We ran LAK on r2SCAN geometries on an O atom (bonded to 2 Ga and 1 Zn; 3.27 Å from the defect) at interstitial H (charge -1; as a hydroxyl; nearest metals Ga at 2.4 Å, Ga at 2.5 Å, Zn at 2.8 Å, Ga at 2.8 Å and Zn at 3.3 Å) in a-GaZnO (Ga:Zn = 1:2) (remark: such values missed their lab check; a learned potential made the glass; it may ionize in a larger cell; metals trap two of the electrons, and in HSE06 such forms are almost never as stable as charge +1; includes a lasting rearrangement of the glass) and found that its quadrupole coupling C_Q of ¹⁷O is 4.07 MHz.
When Er on Mg's site in MgZnO2 (space group Pmc21) (an ordered alloy, with the pure elements as reservoirs) is calculated with r2SCAN with HSE06 band edges (remark: the guest's 4f shell is frozen; not checked against measurements), the formation energy with Fermi level in mid gap is -2.29 eV and the most stable charge with Fermi level in mid gap is 1 e.
We ran r2SCAN meta-GGA on a platinum-for-vanadium substitution (Pt_V) in vanadium mononitride (VN) (space group P-6m2) (rich limits from the elemental reference phases or the onset of spontaneous vacancy formation, neglecting secondary compound phases) (remark: not checked against measurements) and found that its solution energy (V-rich, Pt from bulk Pt) is 6.39 eV and its solution energy (N-rich, Pt from bulk Pt) is 3.68 eV.
When an O atom (bonded to 4 In; 2.60 Å from the defect) at an O vacancy holding one H (charge +1; as H on metal; the missing O was bonded to 4 In; nearest metals In at 2.1 Å, In at 2.1 Å, In at 2.5 Å, In at 2.9 Å and Zn at 3.7 Å) in a-InGaZnO (In:Ga:Zn = 10:1:1) is calculated with r2SCAN meta-GGA (remark: not checked against measurements; a learned potential made the glass; without the cell's charged background, about 0.2 eV higher per unit of positive charge; with the core hole its sign may differ), the initial-state O 1s binding-energy shift (relative to its element's mean in the defect-free film) is 0.33 eV and the initial-state O 1s binding-energy shift (relative to the same atom without the defect) is 0.23 eV.
We ran HSE06+D3(BJ) on the hydrogen interstitial (H_i) in the vicinity of the monolayer WS2/a-HfO2 interface (5.6 Å inside a-HfO2 from interface 2, coordinated by 1 O (q = +1) or 3 Hf (q = -1)) (remark: one site in one model; the H stays a proton, with its electrons on the stack's own atoms) and found that its net spin moment (charge state 0) is 1 μB, its length of the H atom's shortest bond, to O (charge state 0) is 1.029 Å, its intrinsic atomic orbital (IAO) charge of the H atom (charge state 0) is 0.24 e and its largest Hirshfeld spin of one atom, on Hf (charge state 0) is 0.24 μB.
We ran rev-vdW-DF2 on r2SCAN+rVV10 geometries on the reaction Si-O + HBr → Si-Br + H-O of one molecule with one Si-O bond in amorphous Si40O70 cell representing SiOₓ at x = 1.75 (attack on Si bonded to 4 O, cleaving one typical 1.63 Å bond to O that bridges 2 Si at 137°) (remark: not checked against measurements; the glass is a bond-switching model) and found that its energy of the molecule beside the bond before it reacts (relative to the free gas and the empty glass) is -0.06 eV.
When interstitial H in amorphous In-Sc oxide (In:Sc = 5:1) is calculated with HISS (remark: a learned potential made the glass; not checked against measurements; leaves out levels buried in the valence band; some of its traps are shallow in r2SCAN, and may ionise in a larger cell), the standard deviation over sites of the filled Kohn-Sham defect level (charge -1, as a hydroxyl beside two trapped electrons) is 0.34 eV.
When the gas-phase reaction e + TaF5(NH3) → NH3⁺ + TaF5 + 2e is calculated with CCSD(T)//ωB97X-D3(BJ) (remark: not checked against measurements), the thermochemical threshold energy at 0 K is 11.47 eV.
We ran r2SCAN+rVV10 on an unsupported monoclinic θ-Al2O3(001) film (C2/m, 6 cation layers) (2×1 slab with H2O adsorbed on both sides, 1 per 34 Å² on each, indexed to a 11.8 × 2.9 × 5.6 Å cell) (remark: not checked against measurements; sensitive to the arrangement of H) and found that its change in ionisation energy from the bare film (from the bulk band edge, mean of both faces) is -3.13 eV.
When an O atom (bonded to 1 In, 1 Ga and 2 Zn; 3.28 Å from the defect) at an O vacancy (charge 0; the missing O was bonded to 2 In and 1 Ga; nearest metals In at 1.4 Å, In at 2.3 Å, Ga at 2.4 Å, In at 3.1 Å and Zn at 3.2 Å) in InGaZnO4 quenched into the amorphous state at 3 K ps⁻¹ is calculated with LAK on r2SCAN geometries (remark: such values missed their lab check; a learned potential made the glass), the quadrupole coupling C_Q of ¹⁷O is -1.98 MHz.
When interstitial manganese (Mn_i) in zinc-blende Si0.5Ge0.5 (space group F-43m) (an ordered alloy, charge +1, spin 2, about C3v symmetry, nucleus: Mn with 4 Si at 2.40 to 2.52 Å and 6 Ge at 2.81 to 2.83 Å, part of the defect and with the most spin) is calculated with DD-PBE0 on HSE06 geometries (remark: transition-metal guests' couplings missed their lab check; the orbital term is left out, and may be large), the isotropic ⁵⁵Mn hyperfine coupling a is -88.5 MHz and the axial ⁵⁵Mn hyperfine coupling b (A∥ = a + 2b) is -17.3 MHz.
We ran LDA on r2SCAN+rVV10 geometries on an m-Hf0.5Zr0.5O2 (-111) slab in vacuum (P21/c, 6 cation layers) (Hf/Zr alternating planes, bare surfaces, 2 Ga_Hf and 1 V_O per 44 Å² cell, dopants in the central layers) (remark: not checked against measurements) and found that its solution energy (taking up β-Ga2O3 and giving off monoclinic HfO2) is 1.309 eV per Ga and its magnitude of the change on doping in the vacuum-level step is 0.11 eV.
We ran PBEsol on HSE06 geometries on a tungsten-for-tin substitution (WSn) in rutile stannic oxide (space group P4_2/mnm) (charge +1, spin 1/2, about D2h symmetry, nucleus: W with 6 O at 1.95 to 1.99 Å, part of the defect and with the most spin) (remark: sensitive to the k-mesh) and found that its net spin on the atom (in its Voronoi cell) is 0.673 electrons.
We ran r2SCAN meta-GGA on Ti on Hf's site next to a vacancy of Hf in HfSiO4 (space group I41/amd) (charge 0) (remark: such values missed their lab check) and found that its initial-state O 1s binding-energy shift from the perfect crystal (one atom 4.0 Å from the defect's centre) is -1.30 eV and its initial-state Si 2p binding-energy shift from the perfect crystal (one atom 4.0 Å from the defect's centre) is -0.06 eV.
When an O atom (of a hydroxyl; neighbours In at 2.18 Å (which has 6 O), In at 2.29 Å (6 O), In at 2.56 Å (6 O); H at 0.975 Å; 0.97 Å from the defect) at interstitial H (charge +1; as a hydroxyl; nearest metals Zn at 2.5 Å, In at 2.6 Å, In at 2.7 Å, In at 2.9 Å and In at 3.1 Å) in amorphous In-Zn oxide (In:Zn = 5:1) is calculated with r2SCAN meta-GGA (remark: not checked against measurements; a learned potential made the glass; without the cell's charged background, about 0.2 eV higher per unit of positive charge; with the core hole its sign may differ), the initial-state O 1s binding-energy shift (relative to its element's mean in the defect-free film) is 0.42 eV and the initial-state O 1s binding-energy shift (relative to the same atom without the defect) is 0.60 eV.
We ran HISS + transition-state theory with r2SCAN prefactors on H interstitial in amorphous In-Y-O (In:Y = 5:1) (site average) (remark: a learned potential made the glass; not checked against measurements; only 4 of 12 sites gave a value; a larger cell would probably lower r2SCAN's barrier at some sites) and found that its log10 of the lowest-barrier hop's rate per second (charge -1, from H on metal to a hydroxyl, at 100 °C) is -2.1, its log10 of the lowest-barrier hop's rate per second (charge -1, from H on metal to a hydroxyl, at 250 °C) is 2.3 and its log10 of the lowest-barrier hop's rate per second (charge -1, from H on metal to a hydroxyl, at 400 °C) is 4.8.